DFT results

compound, case, functional, remark, result
monatomic chlorine adsorbed on the (111) facet of NiSi terminated by both Ni and Si after adsorption of 2.6 silicon atoms per square nanometer, 1.16 nm² cell, optB88-vdW//rev-vdW-DF2, the same calculation in rev-vdW-DF2 missed its lab check on clean surfaces, adsorption energy E_ads (negative = bound) -3.49 eV; ΔE_ads relative to the clean surface (positive = weaker adsorption) 0.33 eV
CoCp(CO)2 adsorbed on bare NiAl(110), "coverage 1.08 per nm², intact", rev-vdW-DF2, the same calculation in r2SCAN+rVV10 missed its lab check, adsorption energy (negative if bound) -1.61 eV
BuSH adsorbed on α-cristobalite SiO2(101) with 4.9 single silanols per nm², "coverage 0.61 per nm², intact", rev-vdW-DF2//r2SCAN+rVV10, the same calculation in r2SCAN+rVV10 missed its lab check, adsorption energy (negative if bound) -0.63 eV
(CH3)3CNH2 adsorbed on Ru(0001), -, r2SCAN+rVV10//rev-vdW-DF2, the same calculation in rev-vdW-DF2 missed its lab check, "adsorption energy E_ads (negative = bound) -1.65 eV; ΔE_f (vs. CH4(g), NH3(g), H2(g)) 1.28 eV"
NO adsorbed on amorphous Al2O3 with 7.2 F per nm², "coverage 0.90 per nm², intact", ωB97M-V//r2SCAN+rVV10, "not checked against measurements; one small patch, and a learned potential made the glass; the surface is metastable, as it has a lower form", adsorption energy (negative if bound) -0.48 eV
WF6 on β-Si3N4(0001) with 6.0 F and 6.0 NH per nm², "coverage 0.67 per nm², intact", r2SCAN+rVV10, not checked against measurements, adsorption energy (negative if bound) -0.38 eV
"HBr adsorbed on hydroxylated monoclinic HfO2(-111), with 2.3 terminal OH and 2.3 bridging OH per nm²", "coverage 0.76 per nm², intact", RPA@PBEsol//r2SCAN+rVV10, "not checked against measurements; at best metastable, as a reacted form is lower in r2SCAN+rVV10", adsorption energy (negative if bound) -0.42 eV
Ga(NMe2)3 adsorbed on bare wurtzite ZnO(10-10), "coverage 0.75 per nm², intact", rev-vdW-DF2//r2SCAN+rVV10, "not checked against measurements; counts from the monomer, though the vapour can be largely dimers", adsorption energy (negative if bound) -2.92 eV
Al(N(CH3)2)3 adsorbed on Al-terminated γ-TiAl(110), -, rev-vdW-DF2, this method missed its lab check, adsorption energy E_ads (negative = bound) -2.71 eV; formation energy w.r.t. Al(s) + CH4(g) + NH3(g) + H2(g) 2.27 eV
"TiCl4 on Si0.5Ge0.5(100) where every dimer has OH on its Si atom and H on its Ge atom, these alternating sides along the row", "coverage 0.82 per nm², intact", RPA@PBEsol//r2SCAN+rVV10, not checked against measurements; one random arrangement of the alloy, adsorption energy (negative if bound) -0.75 eV
"MgCp2 adsorbed on Si(100)-(2×1), with one OH and one H on each dimer, and every OH on the same side of the row", "coverage 0.85 per nm², intact", HSE06-D3//r2SCAN+rVV10, not checked against measurements, adsorption energy (negative if bound) -0.70 eV
CH4 adsorbate on Mo(111), -, r2SCAN+rVV10//rev-vdW-DF2, the same calculation in rev-vdW-DF2 missed its lab check, adsorption energy E_ads (negative = bound) -0.27 eV
CoI2 adsorbed on Si-terminated CoSi2(111), -, r2SCAN+rVV10//rev-vdW-DF2, the same calculation in rev-vdW-DF2 missed its lab check, "adsorption energy E_ads (negative = bound) -3.50 eV; E_f [reference phases: Co(s), HI(g), H2(g)] -2.98 eV"
"1,2,4-triazole adsorbed on TiN(111), with a full layer of O in the places of the next N", "coverage 1.08 per nm², intact", rev-vdW-DF2, not checked against measurements; an idealized termination; a bond of the surface opens, adsorption energy (negative if bound) -0.71 eV
AlMe3 adsorbed on bare rutile TiO2(110), "coverage 0.87 per nm², intact", rev-vdW-DF2//r2SCAN+rVV10, "not checked against measurements; partly dissociated, with a bond stretched by over 18%; depends on the slab's thickness; counts from the monomer, though the vapour can be largely dimers; at best metastable, as a reacted form is lower in r2SCAN+rVV10", adsorption energy (negative if bound) -1.26 eV
"tricarbonyl(2,3-dimethylbutadiene)ruthenium adsorbed on bare Co(0001)", "coverage 0.68 per nm², intact", r2SCAN+rVV10, this method missed its lab check, adsorption energy (negative if bound) -2.82 eV